DFT results

zinc-blende ZnSe, point defect O_i, under the most favourable growth conditions for the dopant, Δμ_O = -1.58 eV relative to the elemental phase
functional: r2SCAN with HSE06 band edges
remark: a lower state may be missing; not checked against measurements
defect formation energy of the 0 charge state for E_F at the valence band edge: 1.86 eV
defect formation energy of the -2 charge state for E_F at the valence band edge: 4.98 eV
defect formation energy at mid-gap: 1.86 eV

IGZO (ZnInGaO4) (space group R3m, No. 160), point defect Pb_In, under the most favourable growth conditions for the dopant, Δμ_Pb = -1.39 eV and Δμ_In = -2.98 eV relative to the elemental phases
functional: r2SCAN with HSE06 band edges
remark: not checked against measurements
defect formation energy of the +1 charge state for E_F at the valence band edge: -1.43 eV
defect formation energy of the -1 charge state for E_F at the valence band edge: 3.80 eV

YAG (yttrium aluminium garnet) (space group Ia-3d, No. 230), point defect Zn_Y, under the most favourable growth conditions for the dopant, Δμ_Zn = -2.19 eV and Δμ_Y = -8.05 eV relative to the elemental phases
functional: r2SCAN with HSE06 band edges + a polaron self-interaction correction
remark: not checked against measurements
defect formation energy of the 0 charge state for E_F at the valence band edge: 2.70 eV

diamond cubic elemental silicon (space group Fd-3m, No. 227), point defect Mg_Si, under the most favourable growth conditions for the dopant, Δμ_Mg = -0.31 eV and Δμ_Si = 0 eV relative to the elemental phases
functional: r2SCAN with HSE06 band edges
remark: not checked against measurements
defect formation energy of the -1 charge state for E_F at the valence band edge: 3.65 eV
defect formation energy of the -2 charge state for E_F at the valence band edge: 4.68 eV

zinc-blende carborundum, point defect Au_i, under the most favourable growth conditions for the dopant, Δμ_Au = 0 eV relative to the elemental phase
functional: r2SCAN with HSE06 band edges + a hydrogenic model with r2SCAN's band mass
remark: a lower state may be missing; not checked against measurements
defect formation energy of the 0 charge state for E_F at the valence band edge: 10.43 eV

CuAu-ordered Ga0.5Al0.5As, point defect Zr_Ga, alloy with ordered site occupancies, growth conditions best suited to forming the defect, μ_Zr − μ_Zr(elemental) = -1.85 eV, μ_Ga − μ_Ga(elemental) = -0.08 eV
functional: r2SCAN with HSE06 band edges
remark: not checked against measurements
defect formation energy of the +1 charge state for E_F at the valence band edge: 1.28 eV
defect formation energy of the 0 charge state for E_F at the valence band edge: 2.51 eV
defect formation energy of the -1 charge state for E_F at the valence band edge: 4.47 eV
defect formation energy of the -2 charge state for E_F at the valence band edge: 6.67 eV
defect formation energy at mid-gap: 2.20 eV

alpha-tin(II) oxide, point defect F_i, under the most favourable growth conditions for the dopant, Δμ_F = -3.67 eV relative to the elemental phase
functional: r2SCAN+rVV10 with HSE06 band edges
remark: an unsure finite-size correction; a lower state may be missing; not checked against measurements
defect formation energy of the +1 charge state for E_F at the valence band edge: 0.98 eV
defect formation energy of the -1 charge state for E_F at the valence band edge: 1.34 eV
defect formation energy at mid-gap: 1.12 eV

ordered Hf0.5Zr0.5O2 (space group P-1, No. 2), point defect Ge_Zr, alloy with ordered site occupancies, growth conditions best suited to forming the defect, μ_Ge − μ_Ge(elemental) = -3.38 eV, μ_Zr − μ_Zr(elemental) = -9.04 eV
functional: r2SCAN with HSE06 band edges
remark: not checked against measurements
defect formation energy of the +2 charge state for E_F at the valence band edge: -0.07 eV
defect formation energy of the 0 charge state for E_F at the valence band edge: 1.45 eV
defect formation energy of the -1 charge state for E_F at the valence band edge: 5.32 eV
defect formation energy of the -2 charge state for E_F at the valence band edge: 8.84 eV
defect formation energy at mid-gap: 1.45 eV

Al7BN8 (space group Cm), interstitial O, an ordered alloy, in the growth that favours it most, with chemical potentials relative to the elements of -4.03 eV for O
functional: r2SCAN with HSE06 band edges
remark: a lower state may be missing; not converged with the cell's size; the host itself is unstable; the chemical potentials are unsure; an unsure finite-size correction; not checked against measurements
defect formation energy of the +3 charge state for E_F at the valence band edge: 0.30 eV

C-type scandium sesquioxide, point defect Mo_Sc, 8a site, 6-fold coordinated by O, average neighbour distance 2.12 Å, at the chemical potentials giving the lowest formation energy, μ_Mo = 0 eV and μ_Sc = -4.9 eV referenced to the elements
functional: r2SCAN with HSE06 band edges
remark: not checked against measurements
defect formation energy of the +3 charge state for E_F at the valence band edge: -7.34 eV
defect formation energy of the +2 charge state for E_F at the valence band edge: -5.37 eV
defect formation energy of the +1 charge state for E_F at the valence band edge: -2.69 eV
defect formation energy of the 0 charge state for E_F at the valence band edge: 0.54 eV
defect formation energy of the -1 charge state for E_F at the valence band edge: 5.80 eV
defect formation energy at mid-gap: 0.16 eV

wurtzite gallium mononitride (space group P63mc, No. 186), point defect Mg_i, under the most favourable growth conditions for the dopant, Δμ_Mg = -0.67 eV relative to the elemental phase
functional: r2SCAN with HSE06 band edges
remark: a lower state may be missing; not checked against measurements
defect formation energy of the +2 charge state for E_F at the valence band edge: -0.28 eV
defect formation energy at mid-gap: 2.93 eV

rutile tin(IV) oxide (space group P42/mnm, No. 136), point defect Mo_Sn, under the most favourable growth conditions for the dopant, Δμ_Mo = -0.73 eV and Δμ_Sn = 0 eV relative to the elemental phases
functional: r2SCAN with HSE06 band edges
remark: not checked against measurements
defect formation energy of the +2 charge state for E_F at the valence band edge: -3.79 eV
defect formation energy of the +1 charge state for E_F at the valence band edge: -2.33 eV
defect formation energy at mid-gap: -0.93 eV

wurtzite CdSe (space group P63mc), interstitial W, in the growth that favours it most, with chemical potentials relative to the elements of 0 eV for W
functional: r2SCAN+rVV10 with HSE06 band edges
remark: a lower state may be missing; not checked against measurements
defect formation energy of the +2 charge state for E_F at the valence band edge: 2.83 eV

hafnon (hafnium(IV) silicate), point defect As_Hf, under the most favourable growth conditions for the dopant, Δμ_As = -1.11 eV and Δμ_Hf = -8.91 eV relative to the elemental phases
functional: r2SCAN with HSE06 band edges + a polaron self-interaction correction
remark: not checked against measurements
defect formation energy of the 0 charge state for E_F at the valence band edge: 3.47 eV

c-boron monophosphide, point defect W_B, under the most favourable growth conditions for the dopant, Δμ_W = -0.43 eV and Δμ_B = -0.56 eV relative to the elemental phases
functional: r2SCAN with HSE06 band edges
remark: not converged with the cell's size; an unsure finite-size correction; not checked against measurements
defect formation energy of the +3 charge state for E_F at the valence band edge: 5.78 eV

wurtzite BeO (space group P63mc), P on O's site, in the growth that favours it most, with chemical potentials relative to the elements of -0.48 eV for P and -5.72 eV for O
functional: r2SCAN with HSE06 band edges
remark: an unsure finite-size correction; not checked against measurements
defect formation energy of the +5 charge state for E_F at the valence band edge: -7.29 eV
defect formation energy of the +4 charge state for E_F at the valence band edge: -4.10 eV
defect formation energy of the +3 charge state for E_F at the valence band edge: -2.13 eV